Crystal; System; Method; Remark; Quadrupole coupling C_Q of ¹¹⁵In [MHz]; Field-gradient asymmetry η
amorphous In-Zn oxide (In:Zn = 1:1); "In atom (bonded to 5 O; to 6 O without the defect; 2.31 Å from the defect) at an O vacancy holding one H (charge -1; as H on metal; the missing O was bonded to 3 In and 1 Zn; nearest metals In at 1.7 Å, In at 2.3 Å, In at 2.5 Å, In at 2.5 Å and Zn at 3.5 Å)"; DFT (r2SCAN); "such values missed their lab check, which had only other elements; a learned potential made the glass; it may ionize in a larger cell; metals trap two of the electrons, and in HSE06 such forms are almost never as stable as charge +1"; 259; 0.52